Relaxed structures from a DFT study of CH3 adsorbed on Al-terminated γ-TiAl(110) precovered with 11.0 C per nm²

They can include metastable forms and reference structures, such as a clean host or a free molecule. Learned potentials proposed many of the starting structures, and made any amorphous part.

A slab (Al48C16H3Ti36), relaxed in rev-vdW-DF2 with the first 48 atoms held:
103
Lattice="12.1905 0 0 -4.0635 11.2331 0 0 0 25" pbc="T T F"
Al 0 1.404 6
Al 4.064 1.404 6
Al 8.127 1.404 6
Al 0 4.212 6
Al 4.064 4.212 6
Al 8.127 4.212 6
Al 0 7.021 6
Al 4.064 7.021 6
Al 8.127 7.021 6
Al 0 9.829 6
Al 4.064 9.829 6
Al 8.127 9.829 6
Ti 2.032 0 7.404
Ti 6.095 0 7.404
Ti 10.159 0 7.404
Ti 2.032 2.808 7.404
Ti 6.095 2.808 7.404
Ti 10.159 2.808 7.404
Ti -2.032 5.617 7.404
Ti 2.032 5.617 7.404
Ti 6.095 5.617 7.404
Ti -2.032 8.425 7.404
Ti 2.032 8.425 7.404
Ti 6.095 8.425 7.404
Al 0 1.404 8.808
Al 4.064 1.404 8.808
Al 8.127 1.404 8.808
Al 0 4.212 8.808
Al 4.064 4.212 8.808
Al 8.127 4.212 8.808
Al 0 7.021 8.808
Al 4.064 7.021 8.808
Al 8.127 7.021 8.808
Al 0 9.829 8.808
Al 4.064 9.829 8.808
Al 8.127 9.829 8.808
Ti 2.032 0 10.212
Ti 6.095 0 10.212
Ti 10.159 0 10.212
Ti 2.032 2.808 10.212
Ti 6.095 2.808 10.212
Ti 10.159 2.808 10.212
Ti -2.032 5.617 10.212
Ti 2.032 5.617 10.212
Ti 6.095 5.617 10.212
Ti -2.032 8.425 10.212
Ti 2.032 8.425 10.212
Ti 6.095 8.425 10.212
Al 8.155 4.199 11.434
Al 8.136 7.206 11.402
Al -0.008 1.443 11.523
Al 8.098 9.886 11.516
Al 4.061 1.229 11.648
Al 8.088 1.48 11.607
Al 4.035 9.854 11.62
Al -0.054 4.147 11.654
Al -0.056 6.899 11.671
Al 4.038 7.079 11.744
Al 4.125 4.212 11.808
Al 0.18 9.746 11.826
C 6.219 4.221 11.952
Ti 10.135 0.134 12.823
Ti 9.732 5.735 12.944
Ti 6.457 6.079 13.046
Ti -2.307 11.21 13.002
Ti 2.148 2.657 13.06
Ti -2.104 8.389 13.059
Ti 10.085 2.857 13.186
Ti 6.287 8.727 13.239
Ti 6.237 0.005 13.261
Ti 1.82 5.295 13.268
C 8.289 7.235 13.438
C 3.437 0.965 13.705
C 0.34 3.731 13.7
C -0.799 6.705 13.687
C 4.776 7.217 13.695
C 4.315 10.342 13.713
C 3.485 4.04 13.845
Ti 7.25 3.634 13.932
C 1.185 9.569 13.938
Ti 3.309 8.604 14.126
Al 0.781 7.675 14.247
Al 4.621 2.39 14.278
Al 0.024 1.826 14.385
C 6.481 1.796 14.391
C 9.337 4.286 14.423
Al 8.348 1.215 14.551
Al -0.439 10.434 14.643
C 10.419 0.987 14.726
Al 4.409 5.475 14.721
C -2.309 9.689 14.697
Al 7.978 10.547 14.69
Al -0.805 4.92 14.868
C 6.385 5.328 15.034
Al 8.287 5.687 15.387
Al 8.674 8.17 15.353
C 6.854 9.039 15.365
Al 5.852 7.336 15.546
Al 5.42 10.367 15.495
C -0.472 5.066 16.805
H 0.597 5.247 17.006
H -0.756 4.134 17.321
H -1.043 5.886 17.267

A slab (Al48C16H3Ti36), relaxed in rev-vdW-DF2 with the first 48 atoms held:
103
Lattice="12.1905 0 0 -4.0635 11.2331 0 0 0 25" pbc="T T F"
Al 0 1.404 6
Al 4.064 1.404 6
Al 8.127 1.404 6
Al 0 4.212 6
Al 4.064 4.212 6
Al 8.127 4.212 6
Al 0 7.021 6
Al 4.064 7.021 6
Al 8.127 7.021 6
Al 0 9.829 6
Al 4.064 9.829 6
Al 8.127 9.829 6
Ti 2.032 0 7.404
Ti 6.095 0 7.404
Ti 10.159 0 7.404
Ti 2.032 2.808 7.404
Ti 6.095 2.808 7.404
Ti 10.159 2.808 7.404
Ti -2.032 5.617 7.404
Ti 2.032 5.617 7.404
Ti 6.095 5.617 7.404
Ti -2.032 8.425 7.404
Ti 2.032 8.425 7.404
Ti 6.095 8.425 7.404
Al 0 1.404 8.808
Al 4.064 1.404 8.808
Al 8.127 1.404 8.808
Al 0 4.212 8.808
Al 4.064 4.212 8.808
Al 8.127 4.212 8.808
Al 0 7.021 8.808
Al 4.064 7.021 8.808
Al 8.127 7.021 8.808
Al 0 9.829 8.808
Al 4.064 9.829 8.808
Al 8.127 9.829 8.808
Ti 2.032 0 10.212
Ti 6.095 0 10.212
Ti 10.159 0 10.212
Ti 2.032 2.808 10.212
Ti 6.095 2.808 10.212
Ti 10.159 2.808 10.212
Ti -2.032 5.617 10.212
Ti 2.032 5.617 10.212
Ti 6.095 5.617 10.212
Ti -2.032 8.425 10.212
Ti 2.032 8.425 10.212
Ti 6.095 8.425 10.212
Al 8.154 4.198 11.434
Al 8.136 7.206 11.401
Al -0.008 1.443 11.524
Al 8.098 9.886 11.516
Al 4.061 1.229 11.647
Al 8.088 1.479 11.607
Al 4.035 9.854 11.62
Al -0.053 4.146 11.653
Al -0.057 6.899 11.671
Al 4.038 7.079 11.744
Al 4.125 4.212 11.808
Al 0.179 9.745 11.826
C 6.219 4.221 11.953
Ti 10.135 0.134 12.823
Ti 9.732 5.734 12.943
Ti 6.457 6.079 13.046
Ti -2.306 11.209 13.001
Ti 2.15 2.656 13.061
Ti -2.105 8.388 13.059
Ti 10.085 2.856 13.187
Ti 6.286 8.728 13.238
Ti 6.235 0.006 13.261
Ti 1.819 5.294 13.268
C 8.289 7.234 13.438
C 3.439 0.964 13.704
C 0.339 3.73 13.7
C -0.799 6.704 13.687
C 4.776 7.217 13.695
C 4.314 10.342 13.713
C 3.485 4.04 13.845
Ti 7.25 3.634 13.933
C 1.185 9.568 13.938
Ti 3.308 8.605 14.124
Al 0.78 7.674 14.247
Al 4.622 2.39 14.278
Al 0.025 1.824 14.385
C 6.481 1.796 14.391
C 9.337 4.286 14.423
Al 8.348 1.214 14.549
Al -0.439 10.433 14.643
C 10.419 0.987 14.726
Al 4.408 5.475 14.721
C -2.309 9.689 14.697
Al 7.979 10.546 14.688
Al -0.806 4.919 14.869
C 6.386 5.329 15.035
Al 8.287 5.688 15.386
Al 8.674 8.17 15.354
C 6.854 9.039 15.365
Al 5.855 7.335 15.544
Al 5.42 10.367 15.494
C -0.469 5.068 16.805
H 0.607 5.203 17.005
H -0.798 4.157 17.333
H -1.001 5.922 17.256

A slab (Al48C16H3Ti36), relaxed in rev-vdW-DF2 with the first 48 atoms held:
103
Lattice="12.1905 0 0 -4.0635 11.2331 0 0 0 25" pbc="T T F"
Al 0 1.404 6
Al 4.064 1.404 6
Al 8.127 1.404 6
Al 0 4.212 6
Al 4.064 4.212 6
Al 8.127 4.212 6
Al 0 7.021 6
Al 4.064 7.021 6
Al 8.127 7.021 6
Al 0 9.829 6
Al 4.064 9.829 6
Al 8.127 9.829 6
Ti 2.032 0 7.404
Ti 6.095 0 7.404
Ti 10.159 0 7.404
Ti 2.032 2.808 7.404
Ti 6.095 2.808 7.404
Ti 10.159 2.808 7.404
Ti -2.032 5.617 7.404
Ti 2.032 5.617 7.404
Ti 6.095 5.617 7.404
Ti -2.032 8.425 7.404
Ti 2.032 8.425 7.404
Ti 6.095 8.425 7.404
Al 0 1.404 8.808
Al 4.064 1.404 8.808
Al 8.127 1.404 8.808
Al 0 4.212 8.808
Al 4.064 4.212 8.808
Al 8.127 4.212 8.808
Al 0 7.021 8.808
Al 4.064 7.021 8.808
Al 8.127 7.021 8.808
Al 0 9.829 8.808
Al 4.064 9.829 8.808
Al 8.127 9.829 8.808
Ti 2.032 0 10.212
Ti 6.095 0 10.212
Ti 10.159 0 10.212
Ti 2.032 2.808 10.212
Ti 6.095 2.808 10.212
Ti 10.159 2.808 10.212
Ti -2.032 5.617 10.212
Ti 2.032 5.617 10.212
Ti 6.095 5.617 10.212
Ti -2.032 8.425 10.212
Ti 2.032 8.425 10.212
Ti 6.095 8.425 10.212
Al 8.117 7.218 11.38
Al -0.023 1.466 11.527
Al 8.162 4.228 11.463
Al 8.103 9.919 11.467
Al 8.1 1.488 11.581
Al -0.025 4.182 11.646
Al 4.057 9.86 11.618
Al 4.057 1.217 11.659
Al -0.093 6.918 11.729
Al 4.075 7.051 11.685
Al 4.124 4.199 11.778
Al 0.203 9.753 11.878
C 6.217 4.17 11.951
Ti 10.123 0.172 12.876
Ti 1.703 0.012 13.015
Ti 2.158 2.678 13.048
Ti 6.451 6.025 13.024
Ti -2.157 8.49 13.011
Ti 9.612 5.878 13.069
Ti 6.288 8.731 13.068
Ti 10.139 3.085 13.259
Ti 2.291 11.179 13.295
Ti 1.846 5.345 13.356
C 8.129 7.378 13.417
C 4.906 7.239 13.59
C 3.381 1.026 13.726
C 0.25 3.797 13.693
C 3.496 4.037 13.779
C -0.887 6.819 13.755
C 4.357 10.3 13.75
C 1.149 9.583 13.94
Ti 7.215 3.627 13.973
Ti 3.342 8.389 14.082
Al 4.658 2.4 14.256
C 10.276 1.446 14.411
C 6.565 1.747 14.393
Al 0.017 1.91 14.435
Al 0.698 7.729 14.401
C 9.235 4.412 14.486
Al -0.477 10.473 14.62
Al 4.127 5.659 14.687
C 2.298 6.681 14.729
C -2.395 9.743 14.677
Al 7.912 10.637 14.796
Al 8.379 1.004 14.879
Al -0.797 5.06 14.899
C 6.212 5.301 15.045
Al 8.647 8.171 15.269
Al 8.099 5.685 15.492
Al 5.876 7.328 15.49
Al 5.39 9.973 15.64
C -0.575 5.13 16.853
H 0.475 5.327 17.119
H -0.869 4.171 17.312
H -1.192 5.917 17.316

A slab (Al48C15Ti36), relaxed in rev-vdW-DF2 with the first 48 atoms held:
99
Lattice="12.1905 0 0 -4.0635 11.2331 0 0 0 25" pbc="T T F"
Al 0 1.404 6
Al 4.064 1.404 6
Al 8.127 1.404 6
Al 0 4.212 6
Al 4.064 4.212 6
Al 8.127 4.212 6
Al 0 7.021 6
Al 4.064 7.021 6
Al 8.127 7.021 6
Al 0 9.829 6
Al 4.064 9.829 6
Al 8.127 9.829 6
Ti 2.032 0 7.404
Ti 6.095 0 7.404
Ti 10.159 0 7.404
Ti 2.032 2.808 7.404
Ti 6.095 2.808 7.404
Ti 10.159 2.808 7.404
Ti -2.032 5.617 7.404
Ti 2.032 5.617 7.404
Ti 6.095 5.617 7.404
Ti -2.032 8.425 7.404
Ti 2.032 8.425 7.404
Ti 6.095 8.425 7.404
Al 0 1.404 8.808
Al 4.064 1.404 8.808
Al 8.127 1.404 8.808
Al 0 4.212 8.808
Al 4.064 4.212 8.808
Al 8.127 4.212 8.808
Al 0 7.021 8.808
Al 4.064 7.021 8.808
Al 8.127 7.021 8.808
Al 0 9.829 8.808
Al 4.064 9.829 8.808
Al 8.127 9.829 8.808
Ti 2.032 0 10.212
Ti 6.095 0 10.212
Ti 10.159 0 10.212
Ti 2.032 2.808 10.212
Ti 6.095 2.808 10.212
Ti 10.159 2.808 10.212
Ti -2.032 5.617 10.212
Ti 2.032 5.617 10.212
Ti 6.095 5.617 10.212
Ti -2.032 8.425 10.212
Ti 2.032 8.425 10.212
Ti 6.095 8.425 10.212
Al 8.139 4.173 11.443
Al 8.114 7.222 11.386
Al -0.005 1.451 11.529
Al 8.093 9.895 11.522
Al 4.066 1.225 11.646
Al 8.077 1.464 11.608
Al 4.037 9.853 11.625
Al -0.028 4.162 11.66
Al -0.047 6.904 11.676
Al 4.127 4.2 11.802
Al 4.049 7.073 11.753
Al 0.175 9.74 11.816
C 6.207 4.209 11.944
Ti 10.149 0.139 12.829
Ti 9.663 5.736 12.888
Ti 6.473 6.052 13.048
Ti -2.134 8.392 13.037
Ti -2.298 11.218 13.017
Ti 2.167 2.655 13.078
Ti 10.067 2.881 13.117
Ti 6.27 8.71 13.229
Ti 1.902 5.305 13.287
Ti 2.153 11.224 13.273
C 8.269 7.255 13.423
C 3.474 0.951 13.702
C 0.391 3.721 13.718
C -0.857 6.734 13.651
C 4.769 7.18 13.724
C 4.317 10.326 13.71
C 3.521 4.029 13.862
Ti 7.326 3.638 13.97
C 1.181 9.536 13.952
Ti 3.291 8.596 14.099
Al 4.661 2.383 14.258
Al 0.744 7.639 14.293
Al 0.005 1.823 14.353
C 6.516 1.798 14.383
Al 8.373 1.206 14.526
C 9.45 4.308 14.511
Al -0.436 10.419 14.646
Al -0.808 4.96 14.681
C -2.318 9.71 14.687
Al 7.961 10.54 14.682
C 10.442 0.933 14.754
Al 4.476 5.427 14.758
C 6.455 5.326 15.055
Al 8.365 5.684 15.438
Al 8.689 8.177 15.352
C 6.856 9.025 15.369
Al 5.894 7.311 15.539
Al 5.419 10.345 15.494
